Computed values

| Crystal | Space group | System | Functional | Remark | Result |
|---|---|---|---|---|---|
| CoSi₂(111) (bare, Si-Co-Si termination) | - | C atom (in C4F5; bonded to 2 F and C, and to Si of the surface; one of 2 alike) of reacted hexafluorobutadiene (split into C4F5 (on Co and Si) and F (on Si)), surface coverage 0.91 nm⁻² | PBEsol ΔSCF on r2SCAN+rVV10 geometries | not checked against measurements; other products may be lower | binding-energy shift ΔE_B of the C 1s level from that of C bound to 2 F and one C in gaseous C₄F₆ after addition of the adsorbate-free surface's work function φ -3.39 eV |
| bixbyite indium oxide | - | nitrogen interstitial (Nᵢ), growth conditions chosen to minimise the dopant's formation energy, N chemical potential -1.03 eV referenced to the element | r2SCAN with HSE06 band edges | a lower state may be missing; not checked against measurements | E_f(q = +2, E_F = E_VBM) 1.51 eV; E_f(q = +1, E_F = E_VBM) 3.32 eV; E_f(q = 0, E_F = E_VBM) 5.53 eV; E_f(q = -1, E_F = E_VBM) 8.53 eV; formation energy ΔE_f with the Fermi level at the center of the bandgap 4.12 eV |
| low-density amorphous structure of InGaZnO₄ at 4.75 grams per cubic centimetre | - | H atom (of a hydroxyl; nearest O at 0.963 and 3.31 Å; its O has Zn at 1.96 Å (which has 4 O), Zn at 2.02 Å (4 O), In at 2.52 Å (5 O)) at interstitial H (charge +1; as a hydroxyl; nearest metals Zn at 2.6 Å, Zn at 2.6 Å and In at 3.1 Å) | HSE06 on r2SCAN geometries | such values missed their lab check, which had only other elements; a learned potential made the glass | electric quadrupole coupling constant C_Q of the ²H nucleus 0.313 MHz; electric field gradient asymmetry parameter 0.03 |
| β-silicon nitride | - | silicon-site yttrium (YSi), charge -2, spin 1/2, about Cs symmetry, nucleus: N with 2 Si at 1.62 to 1.65 Å and 1 Y at 2.11 Å, 2.11 Å from the atom with the most spin, mean of 2 alike | r2SCAN on HSE06 geometries | this charge is never the stable one | spin-up minus spin-down electron count in the atom's Voronoi cell 0.038 electrons |
| one molecule of O₂ on a suspended monolayer h-BN membrane lacking one nitrogen atom and the three atoms bonded to it (all 6 pore-rim atoms replaced by oxygen) | - | at the transition state for permeation | r2SCAN+rVV10 | - | enlargement of the opening, measured as the mean in-plane movement of the guest's nearest neighbours away from it 0.02 Å; maximum displacement of the membrane atoms 0.13 Å; deformation energy E_def of the sheet 0.03 eV; net spin magnetic moment μ_s 2 μB |
| a-In-Zn-O (cation ratio In:Zn = 1:1) | - | O atom (bonded to 1 In and 3 Zn; 3.39 Å from the defect) at an O vacancy (charge 0; the missing O was bonded to 3 In; nearest metals In at 1.8 Å, In at 1.9 Å, In at 2.7 Å, Zn at 3.0 Å and Zn at 3.3 Å) | r²SCAN | not checked against measurements; a learned potential made the glass; with the core hole its sign may differ | ΔE_B(O 1s, initial state) with respect to the pristine-film O average 0.19 eV; ΔE_B(O 1s, initial state) with respect to the same site in the defect-free cell 0.12 eV |
| 4H-silicon carbide | - | carbon-site sulfur (SC), polytype 4H, site C_h, q = +2, N_def = 1E20 cm^-3, carrier scattering excluded, direction-averaged | HSE06 (partly with r2SCAN force constants) + T-matrix and Boltzmann transport | the same calculation in r2SCAN missed its lab check on dopants that give free carriers; the defect's scattering is probably a little low | κ_ph at room temperature for a 20 nm phonon-boundary scattering length 26.7 W/mK; κ_ph at room temperature for a 100 nm phonon-boundary scattering length 62.6 W/mK; κ_ph at room temperature for a 1000 nm phonon-boundary scattering length 140 W/mK |
| Ta at the coincidence interface of Mo(110) with Ta-terminated WC-type TaN(0001) | - | A = 1.05 nm² per solute, coincidence lattice of 15:14 surface meshes, azimuthal rotation 0.4°, TaN strained by 1.4% and -0.7% | RPBE | not checked against measurements; an idealized interface, with no sites tried inside the TaN | segregation energy at the preferred site with respect to the substitutional position in bulk Mo (negative = exothermic) 0.05 eV |
| polar orthorhombic (Pca21) ZrO₂ with Te on 3.12% of the cation sites | - | cell relaxed to zero stress, single Zr₃₁TeO₆₄ SQS, all units switched together via the tetragonal structure | r²SCAN | the same calculation in r2SCAN+rVV10 missed its lab check; real films switch at far lower fields | ideal coercive field from the steepest point of the switching energy profile, forward 13.6 MV/cm; intrinsic coercive field from max. dE/dP along the path, backward switching 12.7 MV/cm |
| bare α-Al₂O₃ (0001) substrate | - | Cl atom (bonded to Al of the surface; Cl-surface Al 2.13 Å) of the adsorbed product of the step HfCl3* → HfCl2* + Cl* (earlier: HfCl4 dissociates at its bond to Cl), surface coverage 0.73 nm⁻² | r2SCAN ΔSCF on r2SCAN+rVV10 geometries | its lab check passed, but had no case like this; the product may have lower forms | Cl 2p3/2 binding energy (referenced to the vacuum level of the adsorbate-free surface, calibrated to one measured line) 203.12 eV |
| gaseous cyclo[CH(CH(CH3)2)CH2CH2CH(CH3)CH2CH2] | - | - | PBE0-D3(BJ) | - | electric dipole moment 0.10 D; HOMO eigenvalue -8.00 eV; calculated HOMO-LUMO gap 7.84 eV; zero-point energy 743.6 kJ/mol; entropy S°(T) at T = 298 K 419 J/(mol K) |
| α-cristobalite SiO₂(101) surface with 4.9 single silanol groups per nm² | - | Hf atom (in C9H17HfN2O3; bonded to 2 N and 5 C, and to O of the surface) of the adsorbed product of the step O-Hf(C5H5)(NMe2)2* + O3 → O-Hf(C5H5)(NMe2)(NMeCH2-OOOH)* (earlier: HfCp(NMe2)3 binds at O-H and loses NMe2 as HNMe2), surface coverage 0.61 nm⁻² | HSE06 ΔSCF on r2SCAN+rVV10 geometries | not checked against measurements; the product may have lower forms; less sure for a transition metal in a compound | binding-energy shift of the Hf 4f7/2 photoemission line relative to the Hf site bonded to 3 N and 5 C in the gas-phase HfCp(NMe2)3 precursor 1.21 eV |
| the reaction CH3C(CH2)OH* → CH3C(CH)OH* + H* on Al-terminated RuAl(100) | - | - | r2SCAN+rVV10//rev-vdW-DF2 | not checked against measurements | reaction energy for separately adsorbed reactants and products 0.40 eV |
| m-hafnium oxide | - | molybdenum interstitial (Moᵢ), charge -3, spin 1/2, about C1 symmetry, nucleus: O with 4 Hf at 2.17 to 2.28 Å and 1 Mo at 2.23 Å, 2.23 Å from the atom with the most spin | r2SCAN on HSE06 geometries | this charge is never the stable one; in a test radical the isotropic part was over 25% off the all-electron value | isotropic part of the ¹⁷O hyperfine tensor -48.9 MHz; axial component of the ¹⁷O hyperfine tensor, (A∥ − A_iso)/2 -4.14 MHz |
| an isolated pair of neutral Fe and Mo atoms | - | lowest electronic state found, head-on collision, by centre-of-mass energy | scalar-relativistic LDA | not checked against measurements | distance of closest approach at 1000 eV 0.595 Å; distance of closest approach at 3000 eV 0.4153 Å |
| Si₀.₅Ge₀.₅(100)-(2×1), initially with one Cl on each dimer atom, in which 0.8 Cl per nm² have been swapped for F | - | removal of one surface atom as SiF(g), simulation cell with a 1.23 nm² cross-section parallel to the surface | RPBE//r2SCAN+rVV10 | not checked against measurements; an upper bound; one random arrangement of the alloy | energy of removal at the most favourable site found, using surface ligands where any are needed 4.46 eV |
| O vacancy decorated with 2 H atoms near the amorphous SiO₂/amorphous InGaZnO₄ interface | - | depth in a-InGaZnO₄ = 0.7 Å, relative to interface 2 | HISS | one site in one model; a lower structure may be missing; the passivant doesn't stay bonded at the defect; includes a wider rearrangement of the stack; an unsure charge correction; its depth differs with its charge; not checked against measurements | energy released on binding 2 free H atoms, for E_F = E_VBM of amorphous InGaZnO₄ 11.82 eV; −ΔE for the capture of 2 free H atoms, E_F at midgap of a-InGaZnO₄ 8.27 eV |
| trimethyl(pyrrolidino)silane adsorbed on Co(0001), with a full layer of H in fcc hollows | - | molecular adsorption, coverage 1.19 nm⁻² | r2SCAN+rVV10 | - | shortest nonbonded H···Co distance between adsorbate H and surface Co 2.90 Å; maximum change in Si–N bond length upon adsorption 0.016 Å; maximum change in C–N bond length upon adsorption 0.011 Å |
| the reaction Mo(CH2CHCH2)Cp(CO)2* → Mo(cyclo[CCHCHCHCH])(CH2CHCH2)(CO)2* + H* on Mo(110) precovered with 1.7 (Cp) per nm² | - | 1.75 nm² cell | optB88-vdW//rev-vdW-DF2 | the same calculation in rev-vdW-DF2 missed its lab check on clean surfaces' barriers | E_TS relative to the gas-phase reactant -3.48 eV; difference in gas-referenced transition-state energy between the covered and clean surfaces (covered − clean) 0.32 eV |
| W | Im-3m | interstitial Cl, under 1 bar of Cl2, if no compound forms | r2SCAN+rVV10 on rescaled r2SCAN geometries | not checked against measurements | log₁₀ solubility of Cl (Cl/host atomic ratio) at 100 °C -117.2; log₁₀ solubility of Cl (Cl/host atomic ratio) at 400 °C -67.0; log₁₀ solubility of Cl (Cl/host atomic ratio) at 800 °C -43.6 |
| amorphous H₁₂Si₁₀₈ (a-Si:H, 10 at.% H) | - | reaction Si-Si + H2 → Si-H + H-Si of one molecule with one Si-Si bond, for a typical Si–Si bond of 2.33 Å, with 4 Si neighbors on the attacked atom and 4 on the leaving atom, whose other bonds make angles of 89°, 111° and 134° with this bond | PBE0-D3(BJ) on r2SCAN+rVV10 geometries | a learned potential made the glass | calculated electronic gap of the cell at k = 0 before the gas molecule enters 2.33 eV; calculated E_g(Γ) of the cell in the reactant complex 2.33 eV; calculated zone-centre energy gap of the cell at the reaction's saddle point 2.17 eV; calculated zone-centre energy gap of the cell at the product geometry 2.37 eV |
| diamond cubic silicon | - | substitutional gallium dopant complexed with a substitutional indium dopant (GaSi–InSi), most stable geometry for each charge state | HSE | the pair may not be bound | defect level E(-1/-2) − E_v, hydrostatic strain with ΔV/V₀ = -1.5% 1.100 eV; defect level E(-1/-2) − E_v, hydrostatic strain with ΔV/V₀ = +1.5% 1.108 eV |
| hexagonal Ti₂AlN | P6₃/mmc | glide on (0001) with slip vector 1/3[112̄0], interplanar spacing 2.24 Å at the slip plane | LDA on r2SCAN geometries | not checked against measurements | unstable SFE with out-of-plane relaxation only 1731 mJ/m² |
| bare ruthenium(0001) | - | H2 adsorbed on a full inhibitor layer of (dimethylamino)trimethylsilane (bound by SiMe3(NMe2) → SiC5H14N* + ½ H2; 1.9 per nm²), cell footprint 1.57 nm² | r2SCAN+rVV10 | includes a rearrangement of the surface; the adsorbed molecule has a nearly broken bond | nearest-neighbor distance from the molecule's H to surface Ru 1.68 Å; largest adsorption-induced H–H bond stretch in the molecule 31 %; Bader charge of the adsorbate -0.11 e |